First-principles data

Compound; Space group; System; Functional; Remark; Result
amorphous phase of In-Ga-Zn-O with 3:1:2 cation stoichiometry; -; "O atom (bonded to 2 In and 1 Zn; 3.41 Å from the defect) at an O vacancy holding one H (charge +1; as H on metal; the missing O was bonded to 2 In, 1 Ga and 1 Zn; nearest metals Zn at 2.0 Å, In at 2.1 Å, Ga at 2.3 Å, In at 2.5 Å and Zn at 3.2 Å)"; HSE06 on r2SCAN geometries; "such values missed their lab check; a learned potential made the glass"; quadrupole coupling C_Q of ¹⁷O 5.63 MHz
AlI2 on Al/Ni-terminated NiAl(110); -; -; RPBE//rev-vdW-DF2; "the same calculation in rev-vdW-DF2 missed its lab check; some starts fell apart, so it may be short-lived"; formation energy (against Al(s), HI(g) and H2(g)) -2.68 eV
H2O adsorbed on the clean RuAl(110) surface; -; adsorbed as the whole molecule, 1.00 per square nanometre; rev-vdW-DF2; -; shortest bond from adsorbate O to surface Ru 2.33 Å
amorphous SiO2 with 4.1 OH per nm²; -; reaction O-H* + Si2H6 → O-SiH2(SiH3)* + H2 (first ligand exchange), 1.45 nm² cell; RPBE//r2SCAN+rVV10; "not checked against measurements; one patch of a glass that a learned potential made"; "adsorption energy before reaction (negative if bound) 0.18 eV; reaction energy (from the separated reactants to the separated products) -0.25 eV; reaction energy (from the separated reactants to the separated products, at the best site found) -0.48 eV; reaction energy (from the separated reactants to the adsorbed products, before desorption) -0.24 eV; desorption energy of the gaseous product -0.01 eV"
cubic aluminium; Fm-3m, cubic; substitutional In atom (In_Al); PBEsol + defect scattering theory; -; residual resistivity in the dilute limit 0.271 μΩ cm per at.%
dissociation of GeH(OH)2⁻ into Ge(OH)2 and H⁻ in the gas phase; -; -; ωB97M-V//ωB97X-D3(BJ); not checked against measurements; dissociation energy at 0 K 2.19 eV
gaseous SiCl3(O2CH); -; name: trichloro(formato)silane; ωB97X-D3(BJ); -; "Si-Cl distance (center to ligand) 2.015 Å; shortest Si-O distance (center to ligand) 1.657 Å; longest Si-O distance (center to ligand) 2.962 Å; smallest Cl-Si-Cl angle 110 degrees; largest Cl-Si-Cl angle 111 degrees; smallest Cl-Si-O angle 84 degrees"
Ru in place of one Si atom 4.4 Å below the Si-terminated tetragonal WSi2(112) surface; -; Ru relaxes off the site; RPBE on rescaled rev-vdW-DF2 geometries; the same calculation in rev-vdW-DF2 missed its lab check on pure metals; substitution energy (Ru taken from solid Ru, Si returned to solid Si) 2.29 eV
(110) surface of silicon with every outermost atom terminated by a single hydrogen atom; -; etch step (*Si)(*SiH)2SiH + HBr(g) → (*SiH)2SiHBr + *SiH (HBr breaking the Si-Si back bond), periodic slab with a lateral area of 1.25 nm²; HSE06-D3(BJ)//r2SCAN+rVV10; not checked against measurements; "adsorption energy before reaction (negative if bound) -0.20 eV; reaction energy (from the separated reactants to the product) -0.42 eV"
reaction Ru(dmbd)* → Ru* + dmbd* on Ru(10-15); -; dmbd: 2,3-dimethylbutadiene; harmonic transition-state theory on optB88-vdW//rev-vdW-DF2; the same calculation in rev-vdW-DF2 missed its lab check on barriers; "log10 of the forward rate constant in s⁻¹ (200 °C) 8.8; log10 of the forward rate constant in s⁻¹ (300 °C) 9.5; log10 of the forward rate constant in s⁻¹ (400 °C) 10.0; log10 of the backward rate constant in s⁻¹ (300 °C, per site at unit coverages) 7.4"
clean (110) facet of W; -; "reaction [S]* + Ta(NMe2)5 → NMe2* + [S]Ta(NMe2)4* (Ta(NMe2)5 = pentakis(dimethylamido)tantalum) at a full inhibitor layer of butanethiol (bound by BuSH → C4H9* + S* + ½ H2; 2.7 per nm²), less one molecule per cell,, lateral cell area: 1.48 nm²"; optB88-vdW//r2SCAN+rVV10; "not checked against measurements; from a constrained structure, not a true saddle"; "transition-state energy (relative to the separated reactants) -0.44 eV; activation barrier (from the adsorbed state) 1.01 eV"
monoclinic zirconium(IV) oxide; -; N interstitial (N_i); r2SCAN with HSE06 band edges; "a lower state may be missing; the host's gap may be too narrow"; "transition level above valence band (+3/+2) 1.05 eV; transition level below conduction band (+3/+2) 4.15 eV; transition level above valence band (+2/+1) 1.96 eV; transition level below conduction band (+2/+1) 3.25 eV"
aqueous cleavage of the Si-O bond of Si(OSi(OH)3)2(OH)-OSi(OH)3 (a cluster model of SiO2) by water; -; associative route in pure H₂O, 3 explicit waters in addition to the reactants; r2SCAN-D4/SMD//B3LYP-D4; "this method missed its lab check; in ωB97M-V/SMD it lies below a neighboring minimum, so is no barrier from that side"; Gibbs energy of the first transition state relative to the separated reactants (Si-O forms and H transfer, 25 °C) 58.2 kJ/mol
orthorhombic nickel monosilicide; Pnma, orthorhombic; B randomly substituted for Si, concentration 6% on the silicon sublattice, 3.1 per 100 sites overall, frozen ions, orientationally averaged; r2SCAN + Kubo-Greenwood on PBEsol geometries; "not checked against measurements; the extrapolation to zero broadening is over 20% unsure"; "residual resistivity 10.8 μΩ cm; residual resistivity per defect concentration 3.5 μΩ cm per % of sites"
gaseous YCl2Br⁻; -; doublet, anion of: bromodichloroyttrium; ωB97X-D3(BJ); -; zero-point energy 0.064 eV
reduced-density amorphous InGaZnO4 (ρ = 4.75 g cm⁻³); -; "O atom (bonded to 2 In and 2 Zn; 3.85 Å from the defect) at interstitial H (charge -1; as H on metal; nearest metals Ga at 1.6 Å, In at 2.9 Å, Zn at 2.9 Å, In at 3.1 Å and Zn at 3.1 Å)"; r2SCAN meta-GGA; "such values missed their lab check; a learned potential made the glass; the structure isn't a minimum in HSE06; usually not the lowest form at this charge; includes a lasting rearrangement of the glass"; "quadrupole coupling C_Q of ¹⁷O -3.01 MHz; field-gradient asymmetry η 0.47"
the gas-phase dissociation InF3(PMe3) → InF2(PMe3) + F; -; -; r2SCAN-D4//ωB97X-D3(BJ); not checked against measurements; bond dissociation energy at 0 K 4.75 eV
Si52N56H16 model of Si-rich a-SiN:H with 13% hydrogen content; -; reaction Si-N + H2 → Si-H + H-N of one molecule with one Si-N bond, at one 1.79 Å bond picked as typical, with the attacked Si bonded to 1 H, 2 N and 1 Si, and the leaving N to 3 Si at angles of 108° and 115° to the bond, in the product; r2SCAN+rVV10; the glass is a bond-switching model; "distance from the attacked Si to the leaving N 2.73 Å; distance from the attacked Si to the molecule's attacking H 1.48 Å; distance from the molecule's attacking H to the transferred H 2.21 Å; distance from the leaving N to the transferred H 1.04 Å"
β-Si3N4(0001) surface with OH and NH densities of 6.0 and 6.0 nm⁻², respectively; -; "reaction N-H* + Hf(NMe2)4 → N-Hf(NMe2)3* + HNMe2 (Hf(NMe2)4 = tetrakis(dimethylamido)hafnium) at a full inhibitor layer of bis(dimethylamino)dimethylsilane (bound by SiMe2(NMe2)2 + H* → SiC4H12N* + C2H7N; 2.0 per nm²), at a gas pressure of 10 Pa, in a 1.50 nm² simulation cell"; transition-state theory on rev-vdW-DF2//r2SCAN+rVV10; "not checked against measurements; a surface atom is drawn up, over an unknown barrier; from a constrained structure, not a true saddle; other bonds change too; the final products' energy is unknown; the slab has a lower form; with estimated vibrations"; "log10 of the net rate per site in s⁻¹, ignoring competing reactions (150 °C) -58.2; log10 of the net rate per site in s⁻¹, ignoring competing reactions (250 °C) -47.6; log10 of the net rate per site in s⁻¹, ignoring competing reactions (350 °C) -40.4"
rutile TiO2 with 1 Be for Ti and 2 interstitial H in 8 formula units; -; lowest arrangement found, stress-free, space group P1, the ideal rutile cell's axes a ≤ b; DFT (PBEsol); "not checked against measurements; the rutile cell is partly reconstructed"; "lattice constant a 4.591 Å; lattice constant b 4.709 Å; lattice constant c 2.923 Å; volume per formula unit 31.60 Å³; largest deviation of a cell angle from 90° 0.6 degrees"
missing O atom near the interface of amorphous Al2O3 with amorphous InGaZnO4; -; layer: amorphous InGaZnO4, distance from interface 1: 1.5 Å, bonded atoms: 1 Ga + 2 In; HISS; "one site in one model; a metastable level in HSE06; the glass itself may hold the carrier; a nearby site is lower; a lower state of another sort isn't counted; the carrier is trapped on other atoms nearby; a lower structure may be missing; the same calculation in HSE06 missed its lab check"; transition level above valence band of amorphous InGaZnO4 (+2/+1) 3.46 eV
(0001)-oriented SiC (4H polytype) with one OH bonded to each uppermost silicon atom; -; "band of the Si-C stretch of CH3 bonded to Si (mixed with the rock of CH3 bonded to Si; 2 modes per cell) at the reacting site after the step O-H* + SiMe3(NMe2) → O-SiMe3* + HNMe2, lateral cell size 1.0 nm²"; r2SCAN+rVV10; "not checked against measurements; an idealized termination; the product may have lower forms"; infrared intensity (per cell, field normal to the surface) 0.0 km/mol
tetragonal PdGa5; I4/mcm, tetragonal; r2SCAN-optimized geometry; HSE06 hybrid DFT; -; mean Fermi velocity 10.9 ×10⁵ m/s
(100)-oriented LiF surface; -; reaction Li(CO)2* + F* → Li vacancy + LiF(CO)2(g) at a top Li atom (originally bonded to 5 F), lateral cell area of 1.18 nm²; ωB97M-V//r2SCAN+rVV10; "not checked against measurements; a state may be metastable"; desorption energy of the etch product 2.04 eV
YGe3; Cmcm; r2SCAN structure, axes c < a < b; HSE06 + Boltzmann transport with a constant mean free path; not checked against measurements; "transverse orbital magnetoresistance Δρ/ρ (averaged over three axes, with field times mean free path at 100 T nm) 3.2 %; transverse orbital magnetoresistance Δρ/ρ (averaged over three axes, with field times mean free path at 1000 T nm) 62 %; longitudinal orbital magnetoresistance Δρ/ρ (averaged over three axes, with field times mean free path at 100 T nm) 1.7 %; longitudinal orbital magnetoresistance Δρ/ρ (averaged over three axes, with field times mean free path at 1000 T nm) 30 %"
HfO2:(Al,V) in the polar Pca2₁ phase, on 6.25% and 6.25% of cation sites respectively; -; fully relaxed, single Hf28Al2V2O64 SQS; r2SCAN+rVV10; -; "mean static permittivity (at fixed strain) 28.1; static permittivity along the long axis a (at fixed strain) 20.0; static permittivity along b (at fixed strain) 30.1; static permittivity along the polar axis c (at fixed strain) 34.1"
interface between fcc Cu(111) and hcp Ru(0001) with 6.8 interfacial fluorine atoms per nm²; -; written bottom/top, 13:12 surface unit cells matched, mismatch strain up to 1.4%, each crystal twisted by 16° from the previous one (close-packed rows); PBEsol + Landauer transport; "the same calculation in r2SCAN missed its lab check on sharp joins of pure metals; an idealized interface; a lower structure may exist"; "specific resistance 1.69 fΩ m²; mean electron reflection probability (incident from the lower Cu) 62.9 %; mean electron reflection probability (incident from the upper Ru) 76.1 %; Landauer conductance per area 0.4109 ×10¹⁵ S/m²"
gaseous InH2; -; name: indium dihydride; ωB97X-D3(BJ); -; "In-H distance (center to ligand) 1.749 Å; H-In-H angle 121 degrees"
monoclinic hafnium(IV) oxide; -; N replacing O next to Si replacing Hf (N_O–Si_Hf), charge +2, spin 1/2, on the O site with 3 Hf at a mean 2.08 Å, about C1 symmetry, nucleus: Si with 4 O at 1.71 to 1.78 Å and 1 N at 1.82 Å, part of the defect, 1.82 Å from the atom with the most spin; HSE06 hybrid DFT; the isotropic part lacks core polarization; "principal ²⁹Si hyperfine value (smallest in size) 23.8 MHz; principal ²⁹Si hyperfine value (middle in size) 25.7 MHz; principal ²⁹Si hyperfine value (largest in size) 26.5 MHz"
amorphous In-Zn mixed oxide with a molar In-to-Zn ratio of 1:1; -; "O atom (bonded to 1 In and 2 Zn; 2.94 Å from the defect) at interstitial H (charge +1; as a hydroxyl; nearest metals In at 2.6 Å, Zn at 2.6 Å, In at 2.7 Å, In at 2.9 Å and In at 3.0 Å)"; r2SCAN meta-GGA; "such values missed their lab check; a learned potential made the glass; includes a lasting rearrangement of the glass"; "quadrupole coupling C_Q of ¹⁷O 4.60 MHz; field-gradient asymmetry η 0.80"
an isolated pair of neutral Mo and Cs atoms; -; lowest electronic state found, the interaction energy over the bare nuclei's repulsion; scalar-relativistic r2SCAN; not checked against measurements; "screening function (0.8 Å apart) 0.0157; screening function (0.9 Å apart) 0.0113; screening function (1 Å apart) 0.00830; screening function (1.1 Å apart) 0.00610; screening function (1.2 Å apart) 0.00448; screening function (1.3 Å apart) 0.00330"
gas-phase reaction MoO2HF → MoO2 + HF; -; -; r2SCAN-D4//PBE0-D3(BJ); not checked against measurements; reaction enthalpy at 298 K 320.7 kJ/mol